We ran HSE06 with spin-orbit coupling where it matters, averaged at 300 K, over all directions on Ag3PS4 (silver thiophosphate) (No. 31) and found that its average hole effective mass (HSE06) is 0.99 m_0.